Computed values

vdW-DF-cx predicts that rhombohedral Sn2Pb3Se2Te3 (space group R3m) has a ΔHf of -0.43 eV per atom.
GGA-PBEsol predicts that RbCuSe (space group P-6m2) has a ΔHf of -0.64 eV per atom.
MS-PBEl predicts that CuGaBr4 (space group I-4) has a calculated energy gap of 2.06 eV.
r²SCAN gives orthorhombic CaAg3Ga2 (space group Cmmm) a λe-ph of 0.572 and a conduction-electron mean free path at 300 K of 8.018 nm.